Simulation summary

Compound  Space group  Functional  Result
monoclinic Rb3U2NpTe6  C2/m  r2SCAN+rVV10  computed smallest direct gap 0.44 eV; computed SOC-corrected band gap 0.20 eV
trigonal Ba3Cu2Zn2P4  P-3m1  HSE06 hybrid DFT  computed smallest direct gap 0.76 eV; computed SOC-corrected band gap 0.29 eV; computed minimum vertical band gap in the presence of SOC 0.75 eV
Tl2GeF6  P-3m1  HSE06 hybrid DFT  computed smallest direct gap 6.05 eV; computed SOC-corrected band gap 5.80 eV; computed minimum vertical band gap in the presence of SOC 5.83 eV
CdSiAsP  Cc  GW (G0W0@r2SCAN)  computed smallest direct gap 1.95 eV; spectral weight of the quasiparticle peak at the VBM 0.77; CBM quasiparticle weight Z 0.80; computed SOC-corrected band gap 1.93 eV; computed minimum vertical band gap in the presence of SOC 1.93 eV
monoclinic CuCr2O7·2H2O  P2_1/c  HSE06 hybrid DFT  computed smallest direct gap 3.51 eV
tetragonal Ba2RhH5  I4mm  HSE06 hybrid DFT  computed smallest direct gap 0.93 eV; computed SOC-corrected band gap 0.81 eV
rhombohedral Ni2Fe3Cr(PO4)6  R3  HSE06 hybrid DFT  computed smallest direct gap 1.01 eV
trigonal Ba3MgRu2O9  P-3m1  HSE06 hybrid DFT  computed smallest direct gap 2.57 eV
RbScP2S6  Fdd2  HSE06 hybrid DFT  computed smallest direct gap 3.66 eV; computed SOC-corrected band gap 3.65 eV
FrSbF6  R-3  HSE06 hybrid DFT  computed smallest direct gap 7.86 eV; computed SOC-corrected band gap 7.00 eV; computed minimum vertical band gap in the presence of SOC 7.03 eV
monoclinic C26H30O19  C2  r2SCAN+rVV10  computed smallest direct gap 2.96 eV
monoclinic Cu2CoF6  C2/m  r2SCAN+U  computed smallest direct gap 1.73 eV
orthorhombic Fr2HfS3  Cmcm  r2SCAN+rVV10  computed smallest direct gap 2.39 eV; computed SOC-corrected band gap 2.38 eV; computed minimum vertical band gap in the presence of SOC 2.38 eV
tetragonal Tl2CdBr2F2  I4/mmm  r2SCAN+rVV10  computed smallest direct gap 3.40 eV; computed SOC-corrected band gap 2.35 eV
cubic AgSc5Te8  F-43m  HSE06 hybrid DFT  computed smallest direct gap 1.41 eV; computed SOC-corrected band gap 1.17 eV; computed minimum vertical band gap in the presence of SOC 1.17 eV
tetragonal Sr2ZnO2BrCl  I4mm  HSE06 hybrid DFT  computed smallest direct gap 4.91 eV; computed SOC-corrected band gap 3.25 eV